{"compound": "TaVO5", "space_group": "P21/c, monoclinic", "system": "electron carriers", "method": "HSE06 hybrid DFT", "highest power factor over relaxation time (with a coefficient of at least 100 microvolt per K, 300 K) [×10¹⁰ W/(m K² s)]": 4.4}
{"compound": "Li(O2)4", "space_group": "R-3m", "method": "r2SCAN+rVV10", "rms displacement along one axis at 298 K (Li) [Å]": 0.156, "rms displacement along one axis at 298 K (O) [Å]": 0.166}